Y7Al2Te2 (space group Imm2) by r²SCAN -> formation energy -0.8 eV/atom
Li4MnNbW2O12 (space group P1, triclinic) by r²SCAN -> formation energy -2.4 eV/atom